amorphous SiO2 with a surface OH density of 4.1 nm⁻², etch step (*O)3SiF + HCOOH(g) → (*O)2SiF(OCHO) + *OH (HCOOH breaking the Si-O back bond), at the Si atom initially bonded to one F (1.59 Å) and three O (1.60, 1.61, 1.63 Å), 1.63 Å bond cleaved, 1.45 nm² surface cell
functional: r2SCAN+rVV10
remark: not checked against measurements; one patch of a glass that a learned potential made; one site of one small amorphous model; the reference surface relaxed to a lower form; the surface is metastable, as it has a lower form
ΔE_ads prior to reaction (< 0 when bound): -0.85 eV
product energy relative to the separated reactants: -0.90 eV
ΔEr for the best of the sites examined (separated reactants to product): -1.13 eV

2-atom Rh cluster on TiN(111), with a full layer of O in the places of the next N, and H on one O in three, lowest-lying isomer found, unreacted with the support
functional: r2SCAN+rVV10
remark: this method missed its lab check; rests on an intact structure that is metastable against reacting with the surface; an idealized termination
island binding energy per atom with respect to well-separated adatoms (> 0 if bound): 0.43 eV
single-atom removal energy, referenced to an isolated adatom on the surface: 0.86 eV
energy per atom above the bulk-metal reference: 3.60 eV
average binding energy per atom of the supported cluster, free-atom reference (positive = bound): 2.19 eV

bixbyite indium(III) oxide [Ia-3], chromium at the indium position, ground-state configuration in each charge state
functional: HSE06
remark: the supercell may bias an open shell's anisotropy; not checked against measurements
formation energy change ΔE_form of the defect in charge state 0 for a -1.5% hydrostatic change in cell volume: -139 meV
formation energy change ΔE_form of the defect in charge state 0 for a +1.5% hydrostatic change in cell volume: 132 meV
strain-induced change in formation energy of the defect in charge state 0, most favourable orientation, (001) biaxial strain of -2%: -188 meV
strain-induced change in formation energy of the defect in charge state 0, most favourable orientation, (001) biaxial strain of +2%: 182 meV
change in defect formation energy at -1% strain under uniaxial stress along [110] for charge state 0, most favorable orientation: -36 meV
change in defect formation energy at +1% strain under uniaxial stress along [110] for charge state 0, most favorable orientation: 25 meV

4H-SiC [P63mc], P on Si's site next to interstitial O, 4H polytype, charge +1, C1 symmetry, atom: the defect's O, with 1 C and 2 Si as neighbours
functional: r2SCAN
remark: the defect has a further local mode, which wasn't calculated
Einstein frequency along the stiffest axis (all other atoms fixed): 1047 cm^-1
Einstein-oscillator wavenumber ν̃_E for one atom vibrating along its second-stiffest axis in an otherwise rigid lattice: 498 cm^-1
Einstein wavenumber along the softest principal axis (all other atoms fixed): 267 cm^-1

amorphous In-Ga-Zn oxide (In:Ga:Zn = 10:1:1), O atom (neighbours In at 2.15 Å (which has 5 O), In at 2.16 Å (6 O), In at 2.19 Å (4 O), In at 2.34 Å (6 O); 3.18 Å from the defect) at an O vacancy (charge +1; the missing O was bonded to 4 In; nearest metals In at 2.2 Å, In at 2.2 Å, In at 2.3 Å, In at 2.3 Å and In at 3.4 Å)
functional: HSE06 on r2SCAN geometries
remark: a learned potential made the glass; it may ionize in a larger cell; this form is never the stable one in HSE06
s-orbital spin population in the atom's PAW sphere: 0.006 electrons
p-projected spin density integrated over the atomic PAW sphere: 0.037 electrons

V_O-2H complex in a-InGaZnO with In:Ga:Zn = 1:2:1, EF = EC, 8 sampled sites capable of trapping electrons
functional: DD-PBE0
remark: a learned potential made the glass; not checked against measurements
percentage of sites whose stable charge state is 0: 50 %
percentage of sites whose stable charge state is +2: 50 %

clean W(110), reaction Mo(CO)6 → Mo(CO)5* + CO* at a full inhibitor layer of benzaldehyde (bound by benzaldehyde → C7H5O* + ½ H2; 2.0 per nm²), supercell area 1.48 nm², p_gas = 10 Pa
functional: transition-state theory on r2SCAN+rVV10
remark: not checked against measurements; from a constrained structure, not a true saddle; with estimated vibrations
Arrhenius parameter Ea for the rate constant from the adsorbed state at 250 °C: 0.84 eV
log10 of the prefactor of the reaction from the adsorbed state in s⁻¹ at 250 °C: 13.1
log10 of the rate constant from the adsorbed state in s⁻¹ at 250 °C: 5.0
lg(k_rev/s⁻¹), T = 250 °C: -4.7
log10 of the reactive sticking coefficient at 250 °C: -7.7

freestanding (101)-oriented HfO2 thin film 12 cation layers thick, cut from the ferroelectric orthorhombic Pca2_1 phase, c-axis polarization, 36 Å² cell, 3 H2O added to each surface, 1 H⁺ relocated from the positively poled to the negatively poled surface
functional: r2SCAN+rVV10
remark: not checked against measurements
effective CN in cation plane 1, counted from the surface toward which the polarization points: 6.2
effective CN in cation plane 2, counted from the surface toward which the polarization points: 7.2
effective CN in cation plane 3, counted from the surface toward which the polarization points: 6.8
effective CN in cation plane 4, counted from the surface toward which the polarization points: 6.8
effective CN in cation plane 5, counted from the surface toward which the polarization points: 6.8
effective CN in cation plane 6, counted from the surface toward which the polarization points: 6.8